First-principles data

TaRe2S4Se2 (P3m1) / LDA / DOS within ~0.2 eV of E_F: 0.738 states/eV per atom
Co3As (Pm-3n) / HSE06 / DOS within ~0.2 eV of E_F: 0.232 states/eV per atom / spin polarization near the Fermi level: -45.18 % / largest atomic spin magnetic moment: 2.047 Bohr magnetons